r2SCAN+rVV10 predicts that Pb4SnGeBr12 (C2/m) (remark: doubtful: the cell and its end members may not have kept one structure) has an excess enthalpy over a mechanical mixture of R3̄m Pb₂SnBr₆ and R3̄m Pb₂GeBr₆ of -0.768 meV atom⁻¹.